First-principles data

Calculations on subsurface interstitial B under the Rh(110) surface (1.6 B atoms/nm², most stable site up to 2.15 Å deep) with rev-vdW-DF2 (remark: this method missed its lab check on pure metals; a host atom moved far off its site) yield a formation energy of absorbed B from gas-phase BH<sub>3</sub> with 3/2 H<sub>2</sub>(g) as by-product (negative means exothermic) of -1.35 eV and an energy relative to the adsorbed state B* of 0.46 eV.

With RPBE on rescaled rev-vdW-DF2 geometries, we obtain for subsurface interstitial Cl under the TiN(100) surface (1.4 Cl atoms/nm², most stable site 2.15 to 4.3 Å deep) (remark: the same calculation in rev-vdW-DF2 missed its lab check on pure metals) a Cl absorption energy relative to gas-phase HCl − ½ H<sub>2</sub> (negative = exothermic) of 10.30 eV and an energy relative to the adsorbed state Cl* of 11.56 eV.

With rev-vdW-DF2, we obtain for an interstitial B atom beneath the NbSi<sub>2</sub>(10-12) surface with Si termination (1.0 B atoms/nm², lowest-energy site 2.15–4.3 Å below the surface) (remark: this method missed its lab check on pure metals) a formation energy of absorbed B from gas-phase BH<sub>3</sub> with 3/2 H<sub>2</sub>(g) as by-product (negative means exothermic) of -0.74 eV and an energy relative to the adsorbed state B* of 0.44 eV.

With BEEF-vdW on rescaled rev-vdW-DF2 geometries, we obtain for nitrogen interstitial in the subsurface region of W(100) (1.2 N atoms/nm², lowest-energy site 2.15–4.3 Å below the surface) (remark: the same calculation in rev-vdW-DF2 missed its lab check on pure metals) a formation energy of absorbed N from gas-phase NH<sub>3</sub> with 3/2 H<sub>2</sub>(g) as by-product (negative means exothermic) of 2.04 eV and an energy relative to the adsorbed state N* of 3.14 eV.

With RPBE on rescaled rev-vdW-DF2 geometries, we obtain for subsurface interstitial F under the Ru/Si-terminated CsCl-type RuSi(110) surface (1.4 F atoms/nm², most stable site up to 2.15 Å deep) (remark: the same calculation in rev-vdW-DF2 missed its lab check on pure metals; a host atom moved far off its site; metastable, as a structure with a displaced host atom lies lower) a F absorption energy relative to gas-phase HF − ½ H<sub>2</sub> (negative = exothermic) of 4.61 eV and an energy relative to the adsorbed state F* of 5.33 eV.

Calculations on Si-terminated hexagonal MoSi<sub>2</sub>(10-11) with subsurface interstitial Cl (1.4 Cl atoms/nm², lowest-energy site 2.15–4.3 Å below the surface) with RPBE on rescaled rev-vdW-DF2 geometries (remark: the same calculation in rev-vdW-DF2 missed its lab check on pure metals; metastable, as a structure with a displaced host atom lies over 1 eV lower) yield a Cl absorption energy relative to gas-phase HCl − ½ H<sub>2</sub> (negative = exothermic) of 8.23 eV and an energy relative to the adsorbed state Cl* of 9.05 eV.